First-principles data

formula  symmetry  method  E_coh [eV per atom]  measured
arsenic triiodide  R-3, No. 148  r2SCAN  1.86  cohesive energy 1.76 eV per atom (heats of formation)